compound, space group, method, bulk modulus [GPa]
Sc3Li2AsS4, "R-3m, rhombohedral", r²SCAN, 62